Computed values

## N4NbNiTi2 in Cm, No. 8
DFT-r2SCAN results
net moment: 0.12 μB per atom

## CZGeS (Cu2ZnGeS4) in P-42m, No. 111
DFT-r2SCAN results
net moment: 0.00 μB per atom

## O7V2Y2 in Fd-3m, No. 227
derived from the RPA on the spins' coupling (on r²SCAN+U's orbitals) results
remark: too small to rank the orders
lead of the best antiparallel order over parallel spins by the RPA: -3 meV per magnetic atom

## FeO3Rh in R-3, No. 148
r²SCAN+U results
net moment: 0.00 μB per atom

## wurtzite manganous oxide
DFT-HSE06 results
theoretical band gap: 1.96 eV
lab value: MnO (Fm-3m): band gap 3.6 eV (298 K)

## Co2MnP in Fm-3m, No. 225
DFT-r2SCAN results
volume: 10.9 Å³ per atom

## Ba6OSSi2 in C2/m, No. 12
r²SCAN+rVV10 results
bulk modulus: 32 GPa

## Fe8PdRh3 in Immm, No. 71, double counting: fixed, bands: r2scan, kelvin: 600
r²SCAN+DMFT at 600 K with a fixed double counting results
magnetic ions' share of the states at the poorer edge of the gap by DMFT, taken as 0 if there is no gap or a wide band sets it: 0.00 %
mean lasting moment of the Fe atoms by DMFT: 2.47 μB

## Be8C3MgN2 in P-3m1, No. 164
AFQMC on cohesion (with the RPA's size correction) results
cohesive energy by AFQMC: 4.98 eV per atom
share of the cohesive energy that comes from correlation: 27 %

## Be6NP3 in P1, No. 1
DFT-HSE06 results
theoretical band gap: 1.59 eV

## F2Ni6O5 in R-3m, No. 166
HSE06+D3 results
volume: 9.5 Å³ per atom

## B2CoFe2 in P4/mbm, No. 127
DFT-r2SCAN results
largest atomic moment: 2.35 μB
magnetisation: 1.68 T
size of the spin polarisation at Fermi level: 45 %
lead of parallel spins over the best other order: 116 meV per magnetic atom